Calculated properties

Q: What does PBE give for the (010) surface of příbramite (CuSbSe2) (space group Pnma, orthorhombic) (film 8.1 angstroms in thickness)?
A: The E_vac − E_CBM is 4.51 eV.
Experiment gives CuSbSe2 (Pnma) an electron affinity of 3.84 eV (hydrazine solution-processed film, from valence band edge plus gap).